Calculated properties

crystal & system & theory & remark & result \\
\hline
amorphous In-Ga mixed oxide with a molar In-to-Ga ratio of 2:1 & O atom (bonded to 3 In and 1 Ga; 3.24 Å from the defect) at an O vacancy holding one H (charge +1; as H on metal; the missing O was bonded to 2 In and 2 Ga; nearest metals Ga at 1.8 Å, In at 2.2 Å, Ga at 2.3 Å, In at 2.4 Å and Ga at 3.4 Å) & r²SCAN & not checked against measurements; a learned potential made the glass; the structure isn't a minimum in HSE06; without the cell's charged background, about 0.2 eV higher per unit of positive charge; with the core hole its sign may differ & initial-state O 1s binding energy relative to the average for oxygen in the defect-free film 0.10 eV; ΔE$_{B}$(O 1s, initial state) with respect to the same site in the defect-free cell 0.13 eV \\
clean (101)-oriented anatase-type TiO$_{2}$ surface & Si atom (in ClH2Si; bonded to 2 H and Cl, and to O of the surface) of reacted SiH2Cl2 (split into ClH2Si (on O and Ti) and Cl (on Ti)), adsorption density 0.86 nm⁻² & HSE06 ΔSCF on r2SCAN+rVV10 geometries & not checked against measurements; other products may be lower & Si 2p3/2 CLS (reference: Si bonded to 2 H and 2 Cl in SiH$_{2}$Cl$_{2}$ gas) -1.53 eV \\